First-principles data

formula	theory	binding energy [meV]	rms radius [nm]	freeze-out temperature [K]
GaP containing 2×10¹⁶ zinc atoms/cm³ at a strain of +0.6%	VASP (r2SCAN)	52.6	2.16	139